Calculations on GdScSi4 in #119 with LDA yield a near-Fermi-level density of states (DOS, window half-width ≈ 0.2 eV) of 0.446 states/eV per atom, a spin polarisation of the electronic states near the Fermi level of -21.00 % and a maximum atom-resolved spin moment of 6.837 μ_B.
With r²SCAN, we obtain for Ta3NbC4 in C2/m (+1% uniaxial strain along [001]) a near-Fermi-level density of states (DOS, window half-width ≈ 0.2 eV) of 0.322 states/eV per atom, a total energy per atom referenced to zero strain of 1.680 meV per atom and a uniaxial tensile stress (negative in compression) of 4.929 GPa.
Calculations on In4AlN2As3 in #160 with PBE yield a near-Fermi-level density of states (DOS, window half-width ≈ 0.2 eV) of 0.169 states/eV per atom.
Calculations on Ti2NbAl5 in #25 with r²SCAN yield a near-Fermi-level density of states (DOS, window half-width ≈ 0.2 eV) of 0.435 states/eV per atom.
With PBE, we obtain for NiPt3Si4 in Pm a near-Fermi-level density of states (DOS, window half-width ≈ 0.2 eV) of 0.287 states/eV per atom.
Calculations on IrPdNi2Si4 in #6 with PBE yield a near-Fermi-level density of states (DOS, window half-width ≈ 0.2 eV) of 0.243 states/eV per atom.
Calculations on TaIrCo2 in #123 with PBEsol yield a near-Fermi-level density of states (DOS, window half-width ≈ 0.2 eV) of 0.812 states/eV per atom and a mean Fermi velocity ⟨v_F⟩ of 3.121 10⁵ m/s.
With PBE, we obtain for CuMg4As3 in P-6m2 (at 2 GPa) a near-Fermi-level density of states (DOS, window half-width ≈ 0.2 eV) of 0.178 states/eV per atom.